With CHGNet 0.3.0 (machine-learned potential), we obtain for WC-type tungsten mononitride (remark: without LO-TO splitting) a highest Γ-point phonon frequency of 293 cm⁻¹.

With GGA-PBEsol, we obtain for Pt3PdSi4 in Pm (+2.4% biaxial strain in the (100) plane) a unit-cell edge length a of 5.457 Å, a lattice parameter b of 3.653 Å, a lattice constant c of 6.099 Å, a ρ of 10.98 g/cm^3, an average nearest-neighbor distance ⟨d_NN⟩ of 2.424 Å and a shortest Pd nearest-neighbour distance of 2.421 Å.

Calculations on rhombohedral ordered ZnIn0.5Ga1.5O4 in No. 166 (in the unit cell of Zn2InAl3O8) with r2SCAN meta-GGA (remark: doubtful) yield a hole effective mass (harmonic mean over directions) of 1.625 m₀.

Calculations on trigonal As2HgO6 in No. 162 with GW (G₀W₀@PBE) yield a calculated lowest direct bandgap of 2.963 eV.

With GGA-PBE, we obtain for Ca2CdZnS4 in P4/mmm a modulus of rigidity (Hill average) of 35.65 GPa, a Hill Young's modulus E_H of 90.08 GPa, a C11 of 120.8 GPa, a C12 of 34.01 GPa, a C13 of 35.14 GPa and a C33 of 120.5 GPa.

With DFT-LDA, we obtain for orthorhombic AuNiSn8 in No. 21 an electronic DOS in a window of about ±0.2 eV centered on the Fermi energy of 0.381 states/eV per atom.

Calculations on tetragonal Cu9NiPt2 in No. 123 with GGA-PBEsol yield a unit-cell edge length a of 3.648 Å, a lattice constant c of 10.81 Å, a ρ of 11.78 g/cm^3 and an average nearest-neighbor distance ⟨d_NN⟩ of 2.535 Å.

Calculations on monoclinic ordered Ga0.625Al0.375N in No. 8 ([001] axis strained uniaxially by -1%) with GGA-PBEsol yield a hole effective mass (harmonic mean over directions) of 0.529 m₀, an elastic strain energy of 0.891 meV/atom and a tension-positive uniaxial stress of -2.513 GPa.